r2SCAN run on low-density amorphous structure of InGaZnO4 at 5.24 grams per cubic centimetre, Zn atom (bonded to 3 O; 3.71 Å from the defect) at an O vacancy (charge +2; the missing O was bonded to 1 In and 2 Ga; nearest metals Ga at 1.9 Å, Ga at 2.2 Å, In at 2.7 Å, Ga at 3.2 Å and Zn at 3.5 Å) (remark: such values missed their lab check; a learned potential made the glass) finished: ⁶⁷Zn quadrupolar coupling constant C_Q = 52.8 MHz, η (EFG) = 0.30